compound, space group, case, lab value, method, remark, computed direct band gap [eV]
ordered Mg₀.₅Zn₀.₅S, "I4̄2d, #122", "(110) face, 9.8 Å film", -, HISS, -, 4.528
PtGeTe, "Pca2₁, #29", "(010) face, 12.6 Å film", -, r2SCAN+rVV10, doubtful: the gap is so narrow that the bands may be crossed or inverted, 0.530
GaBAs₂, "P3m1, #156", "(112̄0) face, 3.7 Å film", -, PBEsol+D3(BJ), -, 1.358
Li₂TlAsI₆, -, "slab model of the (112̄0) surface, about 11 Å thick (on the ordered crystal's own axes)", -, HSE06 hybrid DFT, -, 2.327
GaAlNP, "Pmc2₁, #26", "(110) face, 15.2 Å film", -, HSE06 hybrid DFT, -, 1.837
BaBi₂O₆, "Fddd, #70", "(010) face, 6.1 Å film", bulk BaBi2O6 (P-31m): optical gap = 1.93 eV (diffuse reflectance), HSE06 hybrid DFT, -, 2.866
Li2TlCl3, -, "(010) film, about 8 Å thick (on the ordered crystal's own axes), with In for the outermost Tl", -, HSE06 hybrid DFT, -, 4.110
LiC₂HO₂, "P1̄, #2", -, -, HSE06@PBE, -, 4.725
SbAlTe₃, "P2₁/m, #11", -, -, HSE06 hybrid DFT, -, 0.293
HgZn3S4, P3m1, "(11-20) surface, 7.7 Å film", -, HSE06 hybrid DFT, -, 2.882
BiAs3S6, P21/m, -, -, HSE06+D3, -, 1.582
CaGa₂SiN₄, "I4̄2m, #121", "(100) face, 4.9 Å film", -, HISS+SOC, -, 1.732